Calculated properties

V2AlC MAX phase (P63/mmc), Cd substituting for Al, 1 in 8; r²SCAN+SOC; density of states within about 0.4 eV of the Fermi level 0.554 states/eV per atom
cubic perovskite thallium manganese chloride (Pm-3m, no. 221), I-on-Cl substitution, 1 in 18; PBEsol; substitution energy 1.07 eV
TiNbV (P4/nmm); PBEsol; bulk modulus 152 GPa
SrAsH (P21/m), (110) surface, 15.8 Å film; r²SCAN; surface energy 0.37 J/m²
intermetallic Ag7Al3 (Pmm2, no. 25), (110) surface, 7.1 Å film; r²SCAN+D3(BJ); computed band gap 0.00 eV
δ-Al3Ni2 (P-3m1), Si substituting for Ni, 1 in 18; HSE06; density of states within about 0.4 eV of the Fermi level 0.183 states/eV per atom
Li2O (Fm-3m), Sn substituting for Li, 6.25% Sn; PBEsol; net spin moment of the cell 0.969 μB; largest spin moment on one atom 0.136 μB
scandium monogermanide (I4_1/amd, no. 141); HSE06; density of states within about 0.2 eV of the Fermi level 0.576 states/eV per atom
strontium calcium yttrium selenide SrCa2YSe4 (P2/m, no. 10), neutral Sr-on-Ca antisite defect (site 2 of 2), 32-atom cell, from the pure elements; HSE06 (remark: doubtful: it includes the strain energy of another functional's geometry); formation energy 0.13 eV
intermetallic Ti6CuAl (P-6m2, no. 187), neutral Ti-site vacancy (site 1 of 2), 24-atom cell, from the pure elements; LDA (remark: doubtful: it includes the strain energy of another functional's geometry); formation energy 2.37 eV
InN (F-43m), F substituting for N, 1 in 16; optB88-vdW (remark: doubtful: it includes the strain energy of another functional's geometry); substitution energy -2.04 eV
intermetallic Sc3Au2Cu (P4/mmm, no. 123); SevenNet-0 (machine-learned potential); formation energy -0.65 eV per atom
copper lead fluoride CuPbF6 (P-1, no. 2), neutral Pb-on-Cu antisite defect, 32-atom cell; LDA+U; net spin moment of the cell 3 μB; largest spin moment on one atom 0.782 μB
potassium gallium antimonide KGaSb4 (Pnma, no. 62), Zn-on-Ga substitution, 1 in 8; SOGGA (remark: doubtful: it includes the strain energy of another functional's geometry); substitution energy 0.68 eV
strontium yttrium gold selenide SrYAuSe3 (P2_1/m, no. 11); r²SCAN; mean electron effective mass 0.28 electron masses
intermetallic Ti3TaAl8 (Amm2, no. 38), neutral Ti-site vacancy (site 2 of 3), 36-atom cell, from the pure elements; MACE-MPA-0 (machine-learned potential); formation energy 2.09 eV
In4GaP4Sb (Imm2, no. 44); LDA (remark: doubtful: it includes the strain energy of another functional's geometry); formation energy -0.18 eV per atom
Zr3TiN4H4 (I4mm, no. 107); PET-MAD-S 1.6 (machine-learned potential) (remark: doubtful: the cell and its end members may not have kept one structure); energy of mixing from ZrNH and TiNH in the P4/nmm structure 9.090 meV/atom
La4GeTe3 (Cmmm, no. 65), S-on-Te substitution (site 2 of 2), 1 in 12; PBEsol; substitution energy -1.09 eV
intermetallic Zr2TiV6Mn3 (Immm, no. 71); r²SCAN; transverse speed of sound in a polycrystal 2.501 km/s; elastic Debye temperature 347.5 K
lithium tin bromide LiSnBr3 (P-1, no. 2), Se-on-Br substitution (next to 1 Li), 1 in 18; N12; net spin moment of the cell 1.002 μB; largest spin moment on one atom 0.240 μB
BaSbAs (P3m1, no. 156), Al-on-As substitution, 1 in 9; optB88-vdW (remark: doubtful: the cells may differ in a second way, such as a distortion that only some of them made, so their differences needn't come from the stated change); density of states within about 0.4 eV of the Fermi level 0.423 states/eV per atom
molybdenum selenide Mo3Se4 (R-3, no. 148), Te-on-Se substitution (3-fold site), 1 in 16; r²SCAN; substitution energy 0.54 eV
intermetallic MgCeNi4 (F-43m, no. 216), Li-on-Mg substitution, 1 in 8; optPBE-vdW (remark: doubtful); net spin moment of the cell 1.022 μB